{"compound": "rutile-type chromium dioxide", "method": "revPBE", "magnetic moment [μB per atom]": 0.67, "experimental value": "saturation moment per atom 0.677 μB"}
{"compound": "rutile-type cobalt fluoride", "method": "rev-vdW-DF2", "remark": "in its own antiferromagnetic order", "magnetic moment [μB per atom]": 0.00}
{"compound": "barium manganese fluoride", "space_group": "Cmc21", "method": "AM05", "remark": "in its own antiferromagnetic order", "magnetic moment [μB per atom]": 0.00}
{"compound": "L12 FePd3", "space_group": "Pm-3m", "method": "r2SCAN0", "magnetic moment [μB per atom]": 1.16, "experimental value": "saturation moment per atom 1 μB (Cu3Au type, approximate value)"}